Simulation summary

LAK with a full core hole on r2SCAN geometries gives an O atom (neighbours Ga at 1.91 Å (which has 4 O), Zn at 1.92 Å (4 O), Zn at 1.97 Å (3 O), Zn at 2.06 Å (3 O); 2.77 Å from the defect) at an O vacancy (charge 0; the missing O was bonded to 4 Zn; nearest metals Zn at 1.6 Å, Zn at 1.7 Å, Zn at 1.7 Å, Zn at 1.9 Å and Zn at 3.7 Å) in amorphous gallium zinc oxide with an atomic Ga:Zn ratio of 1:5 (broadening of 1 eV, energy axis shifted so the ZnO peak matches experiment) (remark: such values missed their lab check; a learned potential made the glass) an onset of the O K-edge absorption (where the cross-section reaches 0.25 Mb) of 531.90 eV, a centroid of the O K-edge absorption (over 528 to 548 eV) of 538.96 eV, a peak energy of the O K-edge absorption (1st of 2 peaks) of 537.2 eV and a peak energy of the O K-edge absorption (2nd of 2 peaks) of 546.2 eV.

r2SCAN+rVV10 gives a Cl atom (in AlClHO; bonded to Al) of the adsorbed product of the step O-AlMeCl* + H2O → O-AlCl(OH)* + CH4 (earlier: AlMe2Cl monomer binds at O-H and loses Me as CH4) on HfO2(-111) (monoclinic, hydroxylated, 2.3 terminal OH nm⁻² + 2.3 bridging OH nm⁻²) (coverage 0.76 × 10¹⁴ cm⁻²) (remark: the product may have lower forms) a bond length Cl-Al of 2.10 Å and a height above the adsorbate-free surface's top heavy atom of 2.5 Å.

B3LYP-D4/C-PCM predicts that the fourth transition state in the aqueous cleavage of the Si-O bond of Si-OH at a corner of the cube Si8O12, whose other corners bear H (a cluster model of SiO2) by water (3 further explicit waters, in pure water, associative path; at this point: Si-O breaks) has a Si-O distance (bond to the leaving group) of 2.281 Å and a magnitude of the imaginary frequency of 128 cm-1.

r2SCAN meta-GGA predicts that a Zn atom (bonded to 4 O; 2.59 Å from the defect) at interstitial H (charge +1; as a hydroxyl; nearest metals Zn at 2.4 Å, Zn at 2.4 Å, Zn at 2.4 Å, Zn at 2.6 Å and In at 2.7 Å) in amorphous In-Ga-Zn oxide (In:Ga:Zn = 1:1:4) (remark: such values missed their lab check; a learned potential made the glass; includes a lasting rearrangement of the glass) has a quadrupole coupling C_Q of ⁶⁷Zn of 26.3 MHz and a field-gradient asymmetry η of 0.53.

all-electron r2SCAN ΔSCF on r2SCAN+rVV10 geometries predicts that an F atom (bonded to Cl) of gaseous chlorine monofluoride (ClF) (free molecule) has a core-level F 1s binding-energy shift (relative to F bonded to H in gaseous HF) of 0.16 eV.

ωB97M-V/SMD//B3LYP-D4 with 12 explicit outer waters and a learned potential's vibrations gives the aqueous conversion of [Pb(C3H2O4)2(H2O)]²⁻ (seesaw, singlet, ligand bound by 3 carboxyl O) to [Pb(C3H2O4)2]²⁻ (seesaw, singlet, ligand bound by 4 carboxyl O) (balanced by liquid water; ligand, in any protonation state: malonate) (remark: not checked against measurements; unsure by about 10 kJ/mol) a standard Gibbs energy change at 25 °C of 4.0 kJ/mol.

HSE06 on r2SCAN geometries predicts that MgZnO2 (Pmc21) with 6.25% of the Mg sites occupied by Ta (1.3×10²¹ cm⁻³) (ordered alloy, periodic array of neutral dopants, at the undoped r2SCAN lattice, site symmetry 1, no spin-orbit coupling) (remark: not checked against measurements; another form is close in energy, and other methods may prefer it) has a Fermi level above the conduction band edge (undoped host with as many electrons in jellium) of 1.144 eV.

RPBE on rescaled r2SCAN geometries predicts that (100) cleavage through a layer of substitutional Ru on Cu sites in copper (Cu) in Fm-3m (Ru areal density 3.92 nm⁻², i.e. 1 per 4 in-plane primitive cells, uncharged cell, interlayer spacing 1.79 Å at the cut) (remark: not checked against measurements; may be of another magnetic state) has a change in the rigid work of separation per Ru atom (from the pure crystal's) of 0.69 eV, a peak traction (in rigid separation, estimated at r2SCAN's peak opening) of 21.1 GPa and a relative change in the peak traction (from the pure crystal's, estimated at r2SCAN's peak opening) of 15.6 %.

PBEsol on HSE06 geometries gives vanadium (V, which isn't a vacancy) on Si's site in 3C-SiC in F-43m (3C polytype, charge -1, spin 1, about Td symmetry, nucleus: V with 4 C at 2.02 Å, part of the defect and with the most spin) (remark: not a gapped ground state in this method) a net spin on the atom (in its Voronoi cell) of 1.167 electrons.

HSE06 hybrid DFT gives an Al vacancy near the interface of Si3N4 on the polar faces of Al0.25Ga0.75N (5.8 Å from interface 1 toward the Al0.25Ga0.75N bulk, metal-polar (0001) Al0.25Ga0.75N/Si3N4 boundary, bonds to 4 N) (remark: one site in one model; the defect moves or rebonds away from this site; this method missed its lab check; includes rebonding) a mass-weighted displacement ΔQ between the charge states (+3/0) of 11.4 amu^½ Å.

PW6B95-D3(BJ)//ωB97X-D3(BJ) predicts that the reactant complex of the gas-phase protolysis Al(CH3)3 + CH3C(O)OH → Al(CH3C(O)O)(CH3)2 + CH4 (singlet) (remark: not checked against measurements) has an enthalpy at 298 K relative to the separated reactants of -87.4 kJ/mol.

r2SCAN+rVV10 predicts that the reaction B-O-H* + ZrCl4 → B-O-ZrCl3* + HCl (next cycle's ligand exchange; following O-H* + BCl3 → O-BCl2* + HCl and then O-BCl2* + H2O → O-BCl(OH)* + HCl and then O-BCl(OH)* + H2O → O-B(OH)2* + HCl; the grafted B is bonded to one O of the surface) on α-cristobalite SiO2(101) surface with 4.9 single silanol groups/nm² (simulation box cross-sectional area: 1.63 nm2) has a highest occupied level of the slab (after the step, with any gaseous product gone, relative to vacuum) of -8.19 eV, a lowest unoccupied level of the slab (after the step, with any gaseous product gone, relative to vacuum) of -3.24 eV and a change in the cell's outward dipole (after the step, with any gaseous product gone, from the surface before the step) of -0.48 e Å.